Al4CuRu, (100) film, thickness ≈ 12 Å, Ga substituted for the outermost Al
functional: GGA-PBEsol
density of states within about 0.2 eV of the Fermi level: 0.417 states/eV per atom